DFT results

| Crystal | System | Method | Remark | Core-level C 1s binding-energy shift (relative to C bonded to 2 H, C and S in gaseous EtSH) [eV] |
|---|---|---|---|---|
| bare a-InGaZnO4 | C atom (bonded to 2 H, C and S) of intact adsorbed EtSH, coverage 0.86 per nm² | HSE06 ΔSCF on r2SCAN+rVV10 geometries | not checked against measurements; one small patch, and a learned potential made the glass; at best metastable, as a reacted form is lower | -0.14 |